Calculated properties

•Si≡O3 defect near the interface of SiO₂ on Si-strained Si₀.₇₅Ge₀.₂₅(110), 4.3 Å into the amorphous SiO2 from interface 2, total charge 0, reaction: Si• + H2 → Si-H + H by LC-ωPBE (remark: one path at one site in one model; the reactants have a lower arrangement; the same calculation in HSE06 missed its lab check) -> forward activation energy 0.28 eV
SiO₂ on (001) silicon (model 4), Si dangling bond (backed by three Si, a centre of the Pb family) near the interface, 1.3 Å into the Si from interface 1, total charge 0, reaction: Si• + H2 → Si-H + H by hybrid DFT (HSE06) (remark: one path at one site in one model; the released atom ends up bonded, not free; this method missed its lab check) -> forward activation energy 0.59 eV, E_a,rev 0.44 eV, E_FS − E_IS 0.15 eV
oxygen vacancy near the a-SiO₂/a-InGaZnO₄ interface (model 2), 0.5 Å into the amorphous InGaZnO4 from interface 2, total charge +2, reaction: H in the O vacancy + H on a nearby anion → the vacancy + H2 by HISS (remark: one path at one site in one model; an end point may not be fully relaxed; more than one step, with one saddle converged; not checked against measurements) -> forward activation energy 2.55 eV
Si dangling bond backed by two C and one N near the nitrided SiO2/4H-SiC(11-20) interface, 0.6 Å into the 4H-SiC from interface 1, total charge 0, reaction: Si-H → bare Si + H on a nearby anion by HISS (remark: one path at one site in one model; the same calculation in HSE06 missed its lab check) -> forward activation energy 3.18 eV
an As dangling bond (backed by one As, one Ga and one In) near the interface of Al2O3 on As-terminated In0.5Ga0.5As(001), 1.4 Å into the In0.5Ga0.5As from interface 2, the lower As-terminated (001) face of In0.5Ga0.5As against Al2O3, total charge 0, reaction: As• + NH3 → As-NH2 + H by DFT (r2SCAN) (remark: one path at one site in one model; the bonds that change differ from those named; the released atom ends up bonded, not free; not checked against measurements) -> forward activation energy 0.91 eV
near-interfacial V_O in an amorphous HfO₂/SiO₂ bilayer, both layers amorphous, 5.4 Å into the amorphous SiO2 from interface 1, total charge +1, reaction: Si-H-Si → Si-Si + H on a nearby anion by DFT (r2SCAN) (remark: one path at one site in one model; not checked against measurements) -> forward activation energy 2.09 eV, E_a,rev 2.18 eV, E_FS − E_IS -0.09 eV
Si dangling bond back-bonded to two N and one O near the Si₂N₂O/Si(001) interface, 3.5 Å into the amorphous Si2N2O from interface 1, total charge 0, reaction: Si-H + HF → Si-F + H2 by hybrid DFT (HSE06) (remark: one path at one site in one model; not checked against measurements) -> forward activation energy 1.51 eV
O vacancy near the interface of La-doped HfO2/SiO2 on Si(001), 0.2 Å into the amorphous HfO2 from interface 2, the first interface of SiO2 with HfO2, total charge +1, reaction: H in the O vacancy → the vacancy + H on a nearby anion by hybrid DFT (HSE06) (remark: one path at one site in one model; not checked against measurements) -> forward activation energy 1.76 eV, E_a,rev 0.13 eV, E_FS − E_IS 1.63 eV